First-principles data

When tetragonal Co₂Ag₃Al₃ [P4/mmm] (at a pressure of 5 GPa) is calculated with r2SCAN+rVV10 (remark: doubtful), the orbital moment of the most magnetic element is 0.035 μB. We ran SOGGA on TaCo [Pm-3m] (-1% biaxial strain in the (001) plane) (remark: not the ground state) and found that its orbital moment of the most magnetic element is 0.090 μB, its energy relative to the unstrained cell is 1.727 meV/atom and its mean in-plane stress, positive in tension is 0.379 GPa.